Computed values

tetragonal Hf$_4$Rh$_3$Zn (space group No. 139), (100) facet, 11.6 Å film | SevenNet-l3i5 (machine-learned potential) (remark: doubtful: the cells may differ in a second way, such as a distortion that only some of them made, so their differences needn't come from the stated change) | surface energy: 1.11 J/m²